Simulation summary

LDA on r²SCAN+rVV10 geometries predicts that an antipolar Pbca Hf0.5Zr0.5O2 (001) slab in vacuum (6 cation layers) (Miller indices referred to a 10.0 × 5.2 × 5.1 Å cell, alternating Hf and Zr planes, under +1.5% biaxial strain, clean surfaces) (remark: not checked against measurements) has a surface energy γ (mean of both faces, relative to the equally strained crystal) of 1.94 J/m², an energy relative to the unstrained bulk monoclinic (P21/c) phase of 619.9 meV per cation, a ΔE_bulk of the parent crystal at the same strain vs. the strain-free m-phase (P21/c) of 73.0 meV per cation and a vacuum-level difference ΔE_vac between the two sides (absolute value) of 0.01 eV.
r²SCAN+rVV10 predicts that a Pca2_1 ZrO2 (010) slab in vacuum (6 cation layers) (polarization along c, NH substituted for O on both surfaces, 2 per surface per 27 Å² cell) (remark: not checked against measurements) has a surface energy γ (mean of both faces, relative to the crystal and free NH3 and H2O at 0 K) of 3.19 J/m², a formation energy relative to bulk monoclinic P21/c and gas-phase NH3 and H2O at 0 K of 925.5 meV per cation, a bulk energy of the parent phase with respect to monoclinic P21/c bulk of 34.8 meV per cation and a substitution energy relative to the clean slab, per O replaced by NH, with NH3 as reactant and H2O as by-product (negative if exothermic) of 0.921 eV.
When Mo (Im-3m) is measured, the mean surface energy is 1.96 J/m² (at melting point). r²SCAN+rVV10 on rescaled PBEsol geometries gives the (501) surface of Mo (space group Im-3m) (unreconstructed, vicinal to (100)) (remark: not checked against measurements) a surface energy γ of 3.79 J/m².
PBEsol on r²SCAN+rVV10 geometries predicts that an unsupported (0001) slab of corundum-type α-Al2O3 (space group R-3c) containing 8 cation layers (4.8 × 4.8 × 13.0 Å cell setting, each surface with 1 × (2 N in place of 3 O) per 20 Å² cell) (remark: not checked against measurements; it may have no barrier to the lower form; only metastable) has a surface energy γ (mean of both faces, relative to the crystal and free NH3 and H2O at 0 K) of 7.53 J/m², an energy relative to the bulk α (corundum, R-3c) phase and free NH3 and H2O at 0 K of 1147.2 meV per cation, an E_sub per 2 N replacing 3 O (bare film reference, NH3 source, H2O by-product, negative if favorable) of 6.918 eV and a vacuum-level difference ΔE_vac between the two sides (absolute value) of 1.17 eV.
one-shot HSE06 on r²SCAN+rVV10 orbitals and geometries gives an unsupported (101) slab of rutile TiO2 (space group P42/mnm) containing 6 cation layers (2×1 slab, coverage of 2 HF per 50 Å² on each face) (remark: not checked against measurements) a surface energy γ (mean of both faces, relative to the crystal and free HF at 0 K) of -0.02 J/m² and a ΔE_ads per HF vs. the bare slab (exothermic if negative) of -1.756 eV.
LDA on r²SCAN+rVV10 geometries gives an unsupported (101) slab of rutile GeO2 (space group P42/mnm) containing 6 cation layers (2×1 slab, coverage of 5 H2O per 46 Å² on each face) (remark: the same calculation in r2SCAN+rVV10 missed its lab check) a surface energy γ (mean of both faces, relative to the crystal and free H2O at 0 K) of -1.31 J/m² and a ΔE_ads per H2O vs. the bare slab (exothermic if negative) of -1.884 eV.
one-shot HSE06 on r²SCAN+rVV10 orbitals and geometries gives a free-standing (-101) film of 8 cation layers cut from monoclinic (P21/c) HfO2 (with 3 × (O replaced by NH) on each face per 35 Å² cell) (remark: not checked against measurements) a surface energy γ (mean of both faces, relative to the crystal and free NH3 and H2O at 0 K) of 2.74 J/m², a formation energy relative to bulk monoclinic P21/c and gas-phase NH3 and H2O at 0 K of 740.4 meV per cation and a substitution energy relative to the clean slab, per O replaced by NH, with NH3 as reactant and H2O as by-product (negative if exothermic) of 0.912 eV.
optB88-vdW//rev-vdW-DF2 gives a (103)-oriented surface of Al3Zr (space group I4/mmm, #139) (outer planes as cut: Al/Zr/Al/Al at depths of 0.0/0.5/0.8/1.2 Å, axes: 4.0 × 4.0 × 17.3 Å) (remark: not checked against measurements) a surface energy γ (at mid-range chemical potentials) of 1.87 J/m².
r²SCAN+rVV10//rev-vdW-DF2 gives the (10-10) surface of VSi2 (space group P6222) (outer planes as cut: V/Si2/Si/V2 at depths of 0.0/0.6/1.3/2.0 Å) (remark: not checked against measurements) a surface energy γ (at mid-range chemical potentials) of 2.86 J/m².
r²SCAN+rVV10//rev-vdW-DF2 gives a (213)-oriented surface of Al3Ta (space group I4/mmm, #139) (outer planes as cut: Al/Al/Ta/Al at depths of 0.0/0.4/0.7/1.1 Å, axes: 3.8 × 3.8 × 8.6 Å) (remark: not checked against measurements) a surface energy γ (at mid-range chemical potentials) of 2.14 J/m².
LDA on rescaled PBEsol geometries predicts that the (331) surface of TiN (space group Fm-3m) (unreconstructed, vicinal to N-ended (111), lowest-energy edge termination in PBEsol at midway chemical potentials, whose least coordinated atom is N with 3 neighbours, with 0.67 fewer N atoms per period than the crystal and its terraces would have) (remark: not checked against measurements) has a surface energy γ (chemical potentials midway between the pure elements' limits) of 3.50 J/m².
r²SCAN+rVV10 predicts that a β-Ga2O3(100) slab in vacuum (6 cation layers, bulk space group C2/m) (indexed on a 12.2 × 3.0 × 5.8 Å cell, 2×1 cell, with 2 × (O replaced by NH) on each face per 35 Å² cell) (remark: not checked against measurements) has a surface energy γ (mean of both faces, relative to the crystal and free NH3 and H2O at 0 K) of 1.25 J/m², an energy relative to the bulk β (C2/m) phase and free NH3 and H2O at 0 K of 230.5 meV per cation and a substitution energy relative to the clean slab, per O replaced by NH, with NH3 as reactant and H2O as by-product (negative if exothermic) of 0.402 eV.